Calculations on Si substituting for Ge in ZnGePAs (I212121) (1 in 8) with HSE06 yield a computed widest gap in the density of states around EF of 1.691 eV and a computed energy gap between occupied and unoccupied states of 1.691 eV.